Calculated properties

| Crystal | Space group | Functional | Average vacancy-set energy [eV] |
|---|---|---|---|
| UFeAl2 | Cmcm | DFT-r2SCAN | 1.52 |
| Fe3GaSn2 | P6/mmm | DFT-r2SCAN | 1.63 |
| BaGe6 | Cmcm | DFT-r2SCAN | 0.42 |
| Sc5Pt2Sb | I4/mcm | DFT-PBEsol | 1.57 |
| Y7Mg3Ge8 | P21 | DFT-r2SCAN | 0.93 |
| ScNbSi | Pnma | DFT-r2SCAN | 2.58 |
| GdGaGe | P3m1 | DFT-r2SCAN | 0.69 |
| TiTa3Si2 | Fmm2 | DFT-r2SCAN | 2.91 |
| Co4AlGe3 | R3 | DFT-PBEsol | 1.09 |
| Ni4Ga3Ge | R3 | DFT-PBEsol | 0.90 |
| U2Co3Si | P63/mmc | DFT-r2SCAN | 2.11 |
| Fe6Ga2Al | P-3m1 | DFT-r2SCAN | 0.12 |
| Th3Pd2Ge4 | C2/m | DFT-r2SCAN | 1.52 |
| Zr2GeSi3 | C2221 | DFT-r2SCAN | 2.41 |
| Co3Ga2Al2 | R-3m | DFT-r2SCAN | 0.77 |
| GdZnSn2 | P4/nmm | DFT-r2SCAN | 1.09 |
| Mg2TiRh3 | P-3m1 | DFT-r2SCAN | 1.98 |
| FeSi-type rhenium monosilicide | - | DFT-r2SCAN | 1.51 |
| Sc2Fe3Au | R-3m | DFT-r2SCAN | 1.87 |
| Sr2Rh3Zn | R-3m | DFT-PBEsol | 1.41 |
| MgPd6Al8 | R-3 | DFT-r2SCAN | 1.67 |
| Ca3YNi8 | R3m | DFT (LDA) | 1.20 |
| Mn6Co5Ge | Cmmm | DFT-r2SCAN | 1.55 |
| SrPtIn2 | Cmcm | r²SCAN+rVV10 | 1.32 |
| ZrNbSb | Pnma | DFT-r2SCAN | 1.75 |
| TbMn4Al8 | I4/mmm | DFT-r2SCAN | 1.84 |
| YMn2Ge2 | I4/mmm | DFT-r2SCAN | 1.27 |
| ScHfAlSi2 | Imm2 | DFT-r2SCAN | 1.85 |
| Nb6FeAl | Pm-3 | DFT-r2SCAN | 3.01 |
| Y2AlSi2 | Immm | DFT-r2SCAN | 2.03 |
| CeCu4Al2 | I4/mmm | DFT-r2SCAN | 1.01 |
| LaAl5 | Cmcm | DFT-r2SCAN | 0.59 |